YPd2In in Fm-3m, No. 225, geometry optimized at the r²SCAN level; r2SCAN+SOC (remark: the lattice has imaginary phonons at 295 K in one or more functionals); ⟨v_F⟩: 7.43 ×10⁵ m/s
amorphous In-Ga mixed oxide with a molar In-to-Ga ratio of 1:1, In atom (bonded to 6 O; 2.74 Å from the defect) at interstitial H (charge +1; as a hydroxyl; nearest metals Ga at 2.5 Å, Ga at 2.7 Å, In at 2.7 Å, In at 2.7 Å and Ga at 2.8 Å); r2SCAN (remark: such values missed their lab check, which had only other elements; a learned potential made the glass); ¹¹⁵In quadrupolar coupling constant C_Q: -139 MHz; asymmetry parameter η of the electric field gradient tensor: 0.36
CsCl-type LuPd, single-crystalline, (110) top surface, I ∥ [001], specularity parameter p = 0 at all surfaces; r2SCAN + a Boltzmann size-effect model (remark: not checked against measurements; its bulk resistivity comes from a calculation that missed its lab check); resistivity of a 5 nm wide square wire at 295 K: 17.3 μΩ-cm; resistivity of a 10 nm wide square wire at 295 K: 12.8 μΩ-cm; resistivity of a 20 nm wide square wire at 295 K: 10.3 μΩ-cm
reaction NbH3Cp2* → NbH3(cyclo[CCHCHCHCH])(Cp)* + H* on Si-terminated NbSi2(10-12); harmonic transition-state theory on rev-vdW-DF2 (remark: this method missed its lab check on barriers; the barrier may be far too high, as the path may not begin at the reactant's lowest pose); base-10 logarithm of the forward reaction rate constant in s⁻¹ at 200 °C: 11.1; base-10 logarithm of the forward reaction rate constant in s⁻¹ at 300 °C: 11.4; base-10 logarithm of the forward reaction rate constant in s⁻¹ at 400 °C: 11.6; log10(k_rev/s⁻¹) at 300 °C, per site at unit coverages: 3.3; common logarithm of the reaction probability per molecule striking the surface from the gas at 300 °C: 0.0
ZrAl3 in I4/mmm, No. 139, (0 0 1)-oriented surface, outer planes as cut: Al2/Al/Zr/Al2 at depths of 0.0/2.2/2.3/4.3 Å, axes: 4.0 × 4.0 × 17.3 Å; r2SCAN+rVV10//rev-vdW-DF2 (remark: not checked against measurements); surface energy γ (at mid-range chemical potentials): 1.68 J/m^2
splitting of Ta(C2H5)F4* into TaF4* and C2H5* on the Al3Ta(110) surface with aluminum as the outermost layer; optB88-vdW//rev-vdW-DF2 (remark: this method puts whole depositions too far uphill); reaction energy with each species adsorbed separately: -0.09 eV
t-ZrO2 (001) slab in vacuum (P42/nmc, 6 cation layers), top and bottom surfaces each with 2 additional O bonded as peroxide per 26 Å² in-plane cell, indices in the 3.6 × 3.6 × 5.2 Å basis; LDA on r2SCAN+rVV10 geometries (remark: not checked against measurements); surface energy γ (mean of both faces, relative to the crystal and free O2 at 0 K): 1.45 J/m^2; energy above the monoclinic bulk (space group P21/c), with O2 referenced to the free molecule at 0 K: 445.3 meV per cation; ΔE_bulk of the parent phase relative to the m-phase (P21/c): 54.7 meV per cation; chemisorption energy per O from O2 as a peroxo species on the bare film (negative when favoured): -0.171 eV; magnitude of the vacuum potential step across the slab: 0.00 eV
a-Si3N4 with 4.3 NH2/nm² and 4.3 NH/nm², reaction [C2H3O2]* + Ru(cymene)(chd) → [C2H3O2]Ru(cymene)* + chd (Ru(cymene)(chd) = (1,3-cyclohexadiene)(p-cymene)ruthenium) at a full inhibitor layer of acetic acid (bound by AcOH + NH2* → C2H3O2* + NH3; 4.3 per nm²), 1.16 nm² supercell; HSE06-D3(BJ)//r2SCAN+rVV10 (remark: not checked against measurements; its edge-sharing tetrahedra may be unusually reactive; one patch of a glass that a learned potential made; the slab has a lower form); E(separated products) − E(separated reactants): 2.53 eV
gaseous Os(OH)4, name: tetrahydroxoosmium; binary-encounter-Bethe (BEB) theory on Hartree-Fock orbitals with an ωB97M-V threshold (remark: not checked against measurements; its ionization threshold is unsure; Hartree-Fock's electronic state may differ from DFT's; a ground state's spin is unsure); total cross section for ionization by electron impact at 70 eV: 11.0 Å²; total cross section for ionization by electron impact at 100 eV: 11.4 Å²; total cross section for ionization by electron impact at 200 eV: 9.82 Å²; total cross section for ionization by electron impact at 500 eV: 6.18 Å²; total cross section for ionization by electron impact at 1000 eV: 3.85 Å²
rutile TiO2 with 2 Ga_Ti and 1 V_O per 8-f.u. cell, lowest-energy arrangement considered, (110) film with in-plane lattice parameters fixed to those of SnO2, SG P1; LDA (remark: not checked against measurements; for one orientation of the dopants); calculated bandgap: 2.26 eV
pristine (-111) facet of m-HfO2, surface Hf atom (bonded to 6 O, and to Cl of the adsorbate; 1.4 Å below the adsorbate-free surface's top heavy atom) beside intact adsorbed SiMe3Cl, adsorption density 0.76 nm⁻²; HSE06 ΔSCF on r2SCAN+rVV10 geometries (remark: its lab check passed, but had no case like this; its calibration, in a metal, may not carry over; at best metastable, as a reacted form is lower; less sure for a transition metal in a compound); binding energy E_b of the hafnium 4f7/2 level with respect to the vacuum level of the surface without adsorbates (calibrated to one measured line): 21.74 eV
alpha-GeTe, Pd_{Ge} center; HSE06 (remark: this charge state isn't settled); minimum Pd–Te interatomic distance in charge state -1: 2.74 Å; displacement of Pd from the lattice site in charge state -1: 0.10 Å; minimum Pd–Te interatomic distance in charge state -2: 2.78 Å; displacement of Pd from the lattice site in charge state -2: 0.13 Å
gas-phase reaction SnMe4 + H2O → SnMe3(OH) + CH4; ωB97M(2)//PBE0-D3(BJ) (remark: not checked against measurements); 298 K reaction enthalpy: -53.6 kJ/mol
He–Tc pair (neutral atoms, isolated), lowest electronic state found, head-on collision, vs. center-of-mass energy; scalar-relativistic LDA (remark: not checked against measurements); distance of closest approach at 1000 eV: 0.265 Å; distance of closest approach at 3000 eV: 0.149 Å
Ru in P63/mmc, jump of one solute Mo atom into a neighboring Ru vacancy, 2.7 Å jump with fractional vector 1, 1, 0; LAK + a wind-force scattering model (remark: the same calculation in r2SCAN missed its lab check; its sign is often wrong in transition metals); electron-wind coefficient K = Z*_wind ρ for current along the jump (negative for a push along the electron flow): 175 μΩ-cm
SiI2* on Mo(111); rev-vdW-DF2; adsorption zero-point energy difference, adsorbed minus free state: 0.02 eV; net atoms-in-molecules (AIM) charge of the adsorbate: -0.63 e; ΔΦ upon adsorption (1 adsorbate per 1.2 nm²): 0.15 eV; highest-frequency harmonic mode of the adsorbate: 294 cm⁻¹
monoclinic Ga2O3, V_{O}-N_{O} complex, charge +2, spin 1/2, on the O site with 4 Ga at a mean 2.01 Å and the O site with 3 Ga at a mean 1.87 Å, about C1 symmetry, nucleus: Ga with 6 O at 1.92 to 2.09 Å, 3.43 Å from the atom with the most spin; r2SCAN on HSE06 geometries (remark: the isotropic part lacks core polarization; in a test radical the isotropic part was over 25% off the all-electron value); ⁶⁹Ga isotropic hyperfine coupling: -7.43 MHz; ⁶⁹Ga anisotropic hyperfine parameter b (A∥ = a + 2b): 0.38 MHz
anatase TiO2 in I4_1/amd, No. 141, B_{Ti} center; DD-RSH-CAM (remark: this method missed its lab check); trap level E_t − E_v (+3/+2): 1.36 eV; trap depth E_c − E_t (+3/+2): 3.30 eV
C–As pair (neutral atoms, isolated), lowest state found, E(AB) − E(A) − E(B); scalar-relativistic MP2 (remark: not checked against measurements); interatomic potential at 0.125 Å: 9441.7 eV; interatomic potential at 0.15 Å: 6803.7 eV; interatomic potential at 0.2 Å: 3868.5 eV; interatomic potential at 0.25 Å: 2430.4 eV; interatomic potential at 0.3 Å: 1650.2 eV; interatomic potential at 0.35 Å: 1161.7 eV
amorphous In-Ga-Zn oxide (In:Ga:Zn = 1:2:1), O atom (bonded to 2 Ga and 1 Zn at 1.83 to 2.28 Å), defect-free, quenched sample 2; r2SCAN (remark: such values missed their lab check; a learned potential made the glass; the sign means little, as η is near 1); ¹⁷O NMR quadrupolar coupling parameter C_Q: -4.08 MHz; asymmetry parameter η of the electric field gradient tensor: 1
wurtzite Al0.75Sc0.25N doped with Zn on 6.25% of cation sites and charge-compensated by vacancies on 2.08% of the N sites, zero stress, one Al33Sc12Zn3N47 special quasirandom structure (SQS); LDA (remark: the same calculation in r2SCAN+rVV10 missed its lab check); kt2 (electromechanical coupling): 17.1 %
BN in F-43m, vacancy of B next to a vacancy of N, in its lowest form at each charge; HSE06 (remark: not checked against measurements); acceptor ionization energy (0/-1): 2.24 eV; ∂(ε(0/-1) − E_VBM)/∂P: -31 meV/GPa; d[E_C − ε(0/-1)]/dP: 34 meV/GPa
amorphous In-Ga mixed oxide with a molar In-to-Ga ratio of 1:2, O atom (bonded to 2 In and 2 Ga; 3.89 Å from the defect) at interstitial H (charge -1; as H on metal; nearest metals In at 1.8 Å, Ga at 1.9 Å, Ga at 3.2 Å, In at 3.3 Å and Ga at 3.7 Å); r2SCAN (remark: not checked against measurements; a learned potential made the glass; usually not the lowest form at this charge; without the cell's charged background, about 0.2 eV higher per unit of positive charge; with the core hole its sign may differ); initial-state chemical shift of the O 1s binding energy from its mean in the defect-free film: -0.25 eV; O 1s binding energy shift without final-state effects, relative to the same atom in the absence of the defect: -0.11 eV
single Cu adatom on α-cristobalite SiO2(101) with 4.9 single silanols per nm², before reaction with the surface; PBEsol (remark: the same calculation in r2SCAN+rVV10 missed its lab check); adatom binding energy E_b, free-atom reference (positive = bound): 0.60 eV
BaSnO3 perovskite, (110) film at +2% biaxial strain, space group Cmmm, pseudocubic axes a ≤ b; r2SCAN+rVV10 (remark: this method missed its lab check; r2SCAN+rVV10 missed a lab check of how strain shifts anatase's soft mode); frequency of the a-polarised soft phonon: 115 cm⁻¹; ω_soft (E ∥ b): 115 cm⁻¹; frequency of the soft mode polarized along c: 125 cm⁻¹; soft-mode fraction of the ionic dielectric tensor component ε_ion,aa: 0.25; soft-mode fraction of the ionic dielectric constant along b: 0.24; soft-mode fraction of the ionic dielectric constant along c: 0.38
formation of a rearranged HSO2⁺ ion via e⁻ + SO2H2 → HSO2⁺ + H + 2e⁻ in the gas phase; B2GP-PLYP-D3(BJ)//ωB97X-D3(BJ) (remark: not checked against measurements); 0 K thermochemical threshold energy: 10.80 eV
isolated Ir adatom on W(211); PBEsol (remark: the same calculation in r2SCAN+rVV10 missed its lab check on barriers; the search for paths was incomplete; a saddle lies slightly off the traced path); activation energy for adatom hopping along the easiest direction: 0.682 eV; surface migration energy by the hopping mechanism, second easiest direction: 1.621 eV; activation energy for adatom exchange with a surface atom: 1.785 eV
LuCuAs2 in P4/nmm, No. 129, geometry optimized at the r²SCAN level; LAK; ⟨v_F⟩: 12.1 ×10⁵ m/s
gas-phase ion-pair dissociation e⁻ + AlCl(OH2) → Al(OH2)⁺ + Cl⁻ + e⁻; r2SCAN-D4//ωB97X-D3(BJ) (remark: not checked against measurements); 0 K thermochemical threshold energy: 6.80 eV
reaction cyclo[CH2CH2CHCHCH]* → CpH* + H* on Si/Ti-terminated C54-TiSi2(131) (axes a < b < c); optB88-vdW//rev-vdW-DF2 (remark: the same calculation in rev-vdW-DF2 missed its lab check); reaction barrier measured from the adsorbed reactant: 0.51 eV
Ag in Fm-3m, No. 225; RPBE on rescaled r2SCAN geometries (remark: not checked against measurements); bulk ballistic conductance per unit area along [001] at 300 K: 0.822 ×10¹⁵ S/m²
wurtzite ZnO with 4.17% uncompensated vacancies on the oxygen sublattice, unstrained Zn48O46 supercell; r2SCAN (remark: not checked against measurements); kt2 (electromechanical coupling): 7.3 %